DFT results

We ran ωB97X-D3(BJ) on the bimolecular gas-phase exchange MoOF4 + TiCl4 → MoOClF3 + TiCl3F and found that its r(Mo–F) of the reacting bond in the first reactant is 1.84 Å, its first-reactant Mayer bond order for the Mo–F bond that undergoes reaction is 0.90, its Mo Hirshfeld charge (first reactant) is 1.13 e, its length of the reacting Ti–Cl bond in the second reactant is 2.16 Å, its Mayer bond order (MBO) of the reactive Ti–Cl bond in the second reactant is 1.20 and its Ti Hirshfeld charge (reactant 2) is 0.42 e.
We ran ωB97X-D3(BJ) on the gas-phase protolysis MoF5 + (CH3)2NNH2 → Mo(CH3N(CH3)NH)F4 + HF and found that its r(Mo–F) of the reacting bond in the first reactant is 1.81 Å, its first-reactant Mayer bond order for the Mo–F bond that undergoes reaction is 0.96, its Mo Hirshfeld charge (first reactant) is 1.08 e, its length of the reacting H–N bond in the second reactant is 1.01 Å and its Mayer bond order (MBO) of the reactive H–N bond in the second reactant is 0.99.
When the precursor complex for gas-phase protolysis, MoO2F2 + (CH3)3CNH2 → MoO2((CH3)3CNH)F + HF (total electron spin 0) is calculated with ωB97X-D3(BJ), the r_Mo–F (bond cleaved in the reaction) is 1.90 Å, the Mayer bond index of the Mo-F bond that the reaction cleaves is 0.72, the r_H–N (bond cleaved in the reaction) is 1.02 Å, the Mayer bond index of the H-N bond that the reaction cleaves is 0.95, the Mo-N bond distance (bond that forms during the reaction) is 2.28 Å and the Mayer bond order of the new Mo–N bond made by the reaction is 0.45.